reaction HCl* → Cl* + H* on Al/Ni-terminated NiAl(110) precovered with 8.5 O per nm², 0.94 nm² cell by r2SCAN+rVV10//rev-vdW-DF2 (remark: the same calculation in rev-vdW-DF2 missed its lab check on clean surfaces' barriers; the surface itself rearranges; the layer rearranges into a higher form than its reference, and a lower one may exist; the barrier may be too high, as the path starts above the reactants' lowest state) => reverse activation barrier from the separately adsorbed products 1.36 eV
tungsten disilicide in I4/mmm, #139, Ag interstitial (Ag_i) by RPBE on r2SCAN geometries (remark: not checked against measurements; may not be converged with the cell's size) => solution energy (against bulk Ag) 6.92 eV